DFT results

compound & symmetry & system & functional & remark & ⁶⁹Ga isotropic hyperfine coupling [MHz] & anisotropic part (A∥ − a_iso)/2 of the ⁶⁹Ga hyperfine interaction [MHz] \\
\hline
wurtzite gallium(III) nitride & No. 186 & substitutional tin on the gallium site adjacent to substitutional iron on the gallium site, charge 0, spin 2, about Cs symmetry, nucleus: Ga with 4 N at 1.91 to 1.96 Å, 3.13 Å from the atom with the most spin, mean of 2 alike & DD-PBE0 on HSE06 geometries & the isotropic part lacks core polarization & 11.3 & 0.73 \\
zinc blende gallium(III) arsenide & - & substitutional sulfur on the arsenic site adjacent to a gallium antisite on the arsenic site, charge 0, spin 1/2, about C1 symmetry, nucleus: Ga with 1 Ga at 2.37 Å and 3 As at 2.46 to 2.47 Å, 2.37 Å from the atom with the most spin & HSE & sensitive to the k-mesh; rough, as it's sensitive to the k-mesh; the isotropic part lacks core polarization & -60.0 & 0.48 \\
β-Ga2O3 & C2/m & K on Ga's site, charge -1, spin 1/2, on the Ga site with 6 O at a mean 2.00 Å, about C1 symmetry, nucleus: Ga with 6 O at 1.94 to 2.08 Å, 4.13 Å from the atom with the most spin & PBEsol on HSE06 geometries & this charge is never the stable one; the isotropic part lacks core polarization & -13.3 & 1.35 \\